1. corundum-type Ti2O3 in R-3c, Zr substituting for Ti, 6.25% Zr: DFT (PBE) unit-cell parameter a 5.131 Å, unit-cell parameter c 14.10 Å, average distance from the impurity site to the 6 nearest atoms 2.128 Å, relative change in mean atomic volume 1.566 %
2. InGaAl2N4 in P-42m, under +1% of biaxial strain in the (001) plane: DFT (PBEsol) unit-cell parameter a 4.607 Å, unit-cell parameter c 4.492 Å
3. tetragonal HfO2: DFT (PBEsol) unit-cell parameter a 3.552 Å, unit-cell parameter c 5.130 Å
4. Ag4Br3Cl in Pm-3m, Zn substituting for Ag (next to 4 Br and 2 Cl), 1 in 16: DFT (PBE) unit-cell parameter a 5.812 Å, average distance from the impurity site to the 6 nearest atoms 2.648 Å, relative change in mean atomic volume 1.371 %